Calculated properties

| Crystal | Symmetry | Functional | Calculated smallest direct gap [eV] |
|---|---|---|---|
| SnLi2N2 | P-3m1, No. 164 | r2SCAN0 | 4.504 |